PBEsol ΔSCF on r2SCAN+rVV10 geometries predicts that a Si atom (in a molecule with no bond to the surface; bonded to 3 H and N) of intact adsorbed SiH3(NMe2) on SiO$_{2}$(101) (α-cristobalite, single SiOH: 4.9 nm⁻²) (0.61 nm⁻² coverage) (remark: not checked against measurements) has a core-level Si 2p3/2 binding-energy shift (relative to Si bonded to 3 H and N in gaseous SiH3(NMe2)) of 0.09 eV.